Calculated properties

formula & symmetry & case & theory & remark & result \\
\hline
Sc$_{5}$GeS$_{5}$ & C2/m & substitutional N impurity at the S site (site 2 of 3), substitution level 1/20 & r²SCAN+SOC & - & density of states within about 0.4 eV of the Fermi level 0.195 states/eV per atom \\
GeSi$_{13}$C$_{2}$ & Cm & - & HISS & - & density of states within about 0.4 eV of the Fermi level 0.025 states/eV per atom \\
Ni$_{3}$Y$_{2}$B$_{6}$ & Cmmm & - & DFT-LDA & - & density of states within about 0.4 eV of the Fermi level 0.387 states/eV per atom \\
YSc6Se7S & Pmm2 & far pair & vdW-DF3-opt2 & - & density of states within about 0.4 eV of the Fermi level 0.459 states/eV per atom \\
AgYCa$_{2}$ & P4mm & neutral vacancy on the Ag sublattice, 32 atoms/cell & MS-B86bl & - & density of states within about 0.4 eV of the Fermi level 1.072 states/eV per atom \\
Al$_{3}$Co & Cmcm & neutral Al antisite on the Co site, 24 atoms/cell & DFT (PBEsol) & - & density of states within about 0.4 eV of the Fermi level 0.338 states/eV per atom \\
W$_{7}$FeB$_{4}$ & Amm2 & large pair separation & r2SCAN meta-GGA & - & density of states within about 0.4 eV of the Fermi level 0.487 states/eV per atom; spin polarisation near the Fermi level -4.42 %; net spin moment of the cell 4.935 μB; largest spin moment on one atom 2.493 μB \\
LaGe5 & Immm & neutral La vacancy, 24-atom cell & HISS & - & density of states within about 0.4 eV of the Fermi level 0.350 states/eV per atom \\
Zn$_{6}$HfSc$_{5}$ & Cmmm & - & DFT (PBEsol) & - & density of states within about 0.4 eV of the Fermi level 0.849 states/eV per atom; shear modulus (Hill average) 49.14 GPa; Young's modulus (Hill average) 124.7 GPa; Poisson's ratio (Hill average) 0.269; longitudinal speed of sound in a polycrystal 5.020 km/s; transverse speed of sound in a polycrystal 2.823 km/s \\
AgGa2Se4 & I-4 & Ge substituting for Ga (site 1 of 2), 1 in 10 & r2SCAN meta-GGA & doubtful: it relaxed to a cell whose proportions differ from the given one's by over 8% & density of states within about 0.4 eV of the Fermi level 0.570 states/eV per atom \\
Ni$_{2}$La$_{2}$GeAs & P$\bar{6}$m2 & - & DFT-LDA & - & density of states within about 0.4 eV of the Fermi level 0.737 states/eV per atom \\
Ba2Au4AgSi3 & P-4m2 & neutral Ba vacancy, 30-atom cell & r2SCAN meta-GGA & - & density of states within about 0.4 eV of the Fermi level 0.412 states/eV per atom \\
LaI2 & Cm & neutral La vacancy, 36-atom cell & r²SCAN+D3(BJ) & - & density of states within about 0.4 eV of the Fermi level 0.665 states/eV per atom \\
RhSrBaGe & R3m & substitutional Ca impurity at the Sr site, substitution level 1/7 & DFT (PBEsol) & - & density of states within about 0.4 eV of the Fermi level 0.917 states/eV per atom \\
GaHf$_{2}$C & R$\bar{3}$m & neutral vacancy on the Hf sublattice, 28 atoms/cell & r2SCAN meta-GGA & - & density of states within about 0.4 eV of the Fermi level 0.382 states/eV per atom \\
Cu$_{3}$Co$_{3}$Te$_{8}$ & R$\bar{3}$m & neutral Cu antisite on the Te site (next to 2 Co and 2 Cu), 28 atoms/cell & DFT-LDA & - & density of states within about 0.4 eV of the Fermi level 0.569 states/eV per atom \\